First-principles data

AgYGe in P-62m, #189 was studied in DFT (r2SCAN), where its interband ε2 (3 eV) equals 21 and its interband ε2 (5 eV) equals 7.0.